We ran PBE0+D3(BJ)-ATM on ScInN₂ (R-3m) and found that its calculated band gap is 3.75 eV.